Calculated properties

At the HSE level, Pb2ZrO6 (space group P4_2/mnm) shows a calculated Eg (direct) of 2.26 eV and a calculated electronic band gap Eg with SOC included of 2.30 eV.
At the r²SCAN level, Pt2AlGe (space group Pmc2_1) shows a magnetization M of 0.00 Bohr magnetons per atom.
According to r²SCAN, LiSrCaMg2ScN4 (space group P2_1/m) has a G of 67 GPa and an E of 164 GPa.
At the r2SCAN+rVV10 level, Ga5As3S3 (space group Pna2_1) shows an incompressibility of 52 GPa.
According to r2SCAN+rVV10, MgZn2TeSe2 (space group Cmc2_1) has a V/N of 25.6 Å³ per atom.
According to r²SCAN, Ti4SiB6 (space group P-6m2) has a crystal density of 4.39 g cm⁻³, an E_hull (compound itself excluded from the hull) of 45 meV/atom, an atomization energy per atom of 6.52 eV atom⁻¹ and a density of states at the Fermi level of 0.17 per eV per atom.
When CdSnP2 (chalcopyrite, I-42d) is measured, the density is 4.86 g/cm³ (from lattice constants). According to r2SCAN+rVV10, cadmium tin phosphide (space group R3m) has a crystal density of 4.78 g cm⁻³, an E_hull (compound itself excluded from the hull) of 86 meV/atom, an atomization energy per atom of 3.05 eV atom⁻¹ and a density of states at the Fermi level of 0.08 per eV per atom.
According to r²SCAN, Ag4AuGa3(SO4)8 (space group C2/m) has a crystal density of 4.40 g cm⁻³ and an atomization energy per atom of 4.17 eV atom⁻¹.
According to r²SCAN, Th3Pd20Ge6 (space group Fm-3m) has a V/N of 16.9 Å³ per atom.
At the PET-MAD level, the La2Pb5Sn3(010) surface (space group Cmmm) shows a non-dissociative H2O adsorption energy for structures optimised and evaluated with a machine-learning interatomic potential of -0.21 eV.
At the r²SCAN level, the Ca6Sc15Th2HfO32(101) surface (space group Pm) shows a surface energy per unit area of 1.23 J/m^2.
At the r²SCAN level, Sc4ZrN5 (space group Immm) shows a crystal density of 4.93 g cm⁻³, an E_hull (compound itself excluded from the hull) of 4 meV/atom, an atomization energy per atom of 6.74 eV atom⁻¹ and a density of states at the Fermi level of 0.14 per eV per atom.
According to r²SCAN, the (01-1) surface of YBiSc2(BO3)4 (space group P-1) has an ionization potential of 6.67 eV.
In experiments on InS (orthorhombic, Pnnm), the band gap is 2.07 eV (4.2 K). At the HSE level, indium monosulfide (space group Cm) shows a calculated electronic band gap of 0.92 eV.
According to r²SCAN, Pd4Ag3Hg (space group C2/m) has a crystal density of 12.07 g cm⁻³, an E_hull (compound itself excluded from the hull) of 23 meV/atom, an atomization energy per atom of 3.29 eV atom⁻¹ and a density of states at the Fermi level of 0.41 per eV per atom.
According to r²SCAN, tetragonal spinel CuRh2O4 has a G of 48 GPa and an E of 131 GPa.
According to r²SCAN, K2InCr2HfSe8 (space group C2/m) has a V/N of 24.5 Å³ per atom.
According to r2SCAN+rVV10, niobium oxytribromide (space group P-42_1m) has a magnetization M of 0.00 Bohr magnetons per atom.
At the r2SCAN+rVV10 level, Ba2AgSb (space group Fm-3m) shows an incompressibility of 33 GPa.
At the an estimate of Ce³⁺'s light (r2SCAN+U ΔSCF and a learned potential's force constants) level, Li8Ca5MgSi4N12 (space group P2/m) shows a Ce(III) luminescence Stokes shift (est.) of 0.31 eV and an estimated bandwidth of each component of the Ce³⁺ emission doublet at 300 K of 237 meV.
According to r²SCAN, Mn6Ga2B (space group I4/mmm) has a highest magnetic moment on any atom of 3.14 Bohr magnetons, a saturation magnetization of 0.00 T, an absolute value of the spin polarization at EF of 0.00 % and an energy advantage of parallel spin alignment over the best alternative arrangement of -71 meV per magnetic atom.
According to r2SCAN+rVV10, the Nb3Te2(001) surface (space group I4/mmm) has a surface energy per unit area of 0.24 J/m^2.
At the derived from HSE06, and from the study of a defect (r2SCAN, against HSE06's band edges, with one trapped carrier's self-interaction removed) level, a Be-on-Al substitution (BeAl) in NaAgAl2O4 (space group Pc) shows a depth of the dopant acceptor level from the nearest band edge of 1.57 eV.
At the r2SCANh level, Li6InN3 (space group P-1) shows a V/N of 9.6 Å³ per atom.
At the HSE level, Hf7SnO15 (space group P2_1) shows a calculated electronic band gap of 2.68 eV.
According to HSE, Zn2VO4 (space group Imma) has a magnetization M of 0.00 Bohr magnetons per atom.
According to r2SCAN+rVV10, Rb3OCl (space group Pnma) (NM calculation) has a V/N of 28.5 Å³ per atom.
At the r²SCAN level, Th2CoSi3 (space group P6/mmm) shows a G of 87 GPa and an E of 212 GPa.
According to r²SCAN, Sr5Co16Si8 (space group Cmmm) has a V/N of 18.9 Å³ per atom.
At the r²SCAN level, Ni3GeSi5 (space group P4/nmm) shows a V/N of 13.4 Å³ per atom.
At the r²SCAN level, the Sc4Ru3Ga(211) surface (space group Im-3m) shows a surface energy per unit area of 1.91 J/m^2.
At the r2SCAN+rVV10 level, Li10PbHg5Sn4Te20 (space group I-4) shows a magnetization M of 0.00 Bohr magnetons per atom.